Simulation summary

Task: estimate the DD-PBE0 on HSE06 geometries result for aluminum at a substitutional site paired with aluminum at a substitutional site in c-Si (charge -1, spin 1/2, about D3d symmetry, nucleus: Al with 3 Si at 2.40 to 2.41 Å and 1 Al at 2.64 Å, part of the defect and with the most spin, mean of 2 alike).
Answer: quadrupole coupling eQVzz/h of ²⁷Al 10.8 MHz and net spin on the atom (in its Voronoi cell) 0.259 electrons

Q: What does r2SCAN give for a Zn atom (bonded to 3 O; to 4 O without the defect; 2.53 Å from the defect) at an O vacancy holding one H (charge -1; as H on metal; the missing O was bonded to 2 In, 1 Ga and 1 Zn; nearest metals In at 1.5 Å, In at 1.8 Å, In at 2.6 Å, In at 2.8 Å and Ga at 3.4 Å) in amorphous In-Ga-Zn oxide (In:Ga:Zn = 2:3:1) (remark: not checked against measurements; a learned potential made the glass; metals trap two of the electrons, and in HSE06 such forms are almost never as stable as charge +1; without the cell's charged background, about 0.2 eV higher per unit of positive charge; with the core hole its sign may differ)?
A: The initial-state Zn 1s binding-energy shift (relative to its element's mean in the defect-free film) is 0.47 eV and the initial-state Zn 1s binding-energy shift (relative to the same atom without the defect) is 0.19 eV.